Calculated properties

* amorphous GeO2, reaction Ge-O + HF → Ge-F + H-O of one molecule with one Ge-O bond, at one 1.75 Å bond picked as typical, with the attacked Ge bonded to 4 O, and the leaving O to 2 Ge at an angle of 132° to the bond, before the molecule comes: r2SCAN+rVV10 (remark: a learned potential made the glass) Bader charge of the attacked Ge 2.50 e, Bader charge of the leaving O -1.26 e
* amorphous GeS2, reaction Ge-S + HF → Ge-F + H-S of one molecule with one Ge-S bond, at one 2.26 Å bond picked as typical, with the attacked Ge bonded to 4 S, and the leaving S to 2 Ge at an angle of 82° to the bond, with the molecule beside it, before it reacts: r2SCAN+rVV10 (remark: a learned potential made the glass) Bader charge of the attacked Ge 1.38 e, Bader charge of the leaving S -0.69 e, Bader charge of the molecule's F -0.80 e, Bader charge of the transferred H 0.72 e